Q: What does vdW-DF-cx give for ordered ZnS0.25Se0.5Te0.25 (space group Pmm2)?
A: The reciprocal of the direction-averaged inverse hole effective mass is 0.266 m₀.

Q: What does r²SCAN+rVV10 give for ordered CdS0.5Se0.25Te0.25 (space group P3m1)?
A: The reciprocal of the direction-averaged inverse hole effective mass is 0.274 m₀.

Q: What does DFT (PBEsol) give for GeSi2N4 (space group Imma) ((001)-plane biaxial strain: +1.6%, cell clamped out of plane)?
A: The reciprocal of the direction-averaged inverse hole effective mass is 0.689 m₀, the strain energy Es is 8.726 meV per atom and the avg. in-plane stress (+ = tension) is 9.805 GPa.

Q: What does DFT (PBEsol) give for strontium aluminum tantalate (Sr2AlTaO6) (space group P4/mmm) (biaxial ε∥ = +2%, (001) plane) (remark: doubtful)?
A: The reciprocal of the direction-averaged inverse hole effective mass is 1.248 m₀.